Computed values

Formula	Space group	Functional	Magnetic moment per atom [μB per atom]
LaYNi2O6	R3	r2SCAN+U	0.20
NaMgCd3P3	P21/m	r²SCAN	0.00